Computed values

[r2SCAN shifted to the HSE06 gap] Na3LiMo2O8·6H2O (R3c): energy at which direct absorption first reaches 1 per micrometre = 6.27 eV, theoretical absorption threshold measured from the band-gap energy = 0.00 eV, energy at which direct absorption first reaches 10 per micrometre = 6.27 eV, α_direct at λ = 589 nm = 0.00 per μm, η_max of an ideal 0.5 μm thick solar cell (direct transitions only) = 0.0 %
[r2SCAN shifted to the HSE06 gap] RbO2H2F (P-421m): energy at which direct absorption first reaches 1 per micrometre = 6.70 eV, theoretical absorption threshold measured from the band-gap energy = 0.07 eV, energy at which direct absorption first reaches 10 per micrometre = 9.93 eV, α_direct at λ = 589 nm = 0.00 per μm, η_max of an ideal 0.5 μm thick solar cell (direct transitions only) = 0.0 %
[r2SCAN shifted to the HSE06 gap] Rb2MgH2F2 (I4/mmm, tetragonal): energy at which direct absorption first reaches 1 per micrometre = 6.01 eV, theoretical absorption threshold measured from the band-gap energy = 1.45 eV, energy at which direct absorption first reaches 10 per micrometre = 6.54 eV, α_direct at λ = 589 nm = 0.00 per μm, η_max of an ideal 0.5 μm thick solar cell (direct transitions only) = 0.0 %
[r2SCAN shifted to the HSE06 gap] calcium niobium oxide (Ca2Nb2O7) (P-1, triclinic): energy at which direct absorption first reaches 1 per micrometre = 5.80 eV, theoretical absorption threshold measured from the band-gap energy = 0.07 eV, energy at which direct absorption first reaches 10 per micrometre = 6.15 eV, α_direct at λ = 589 nm = 0.00 per μm, η_max of an ideal 0.5 μm thick solar cell (direct transitions only) = 0.0 %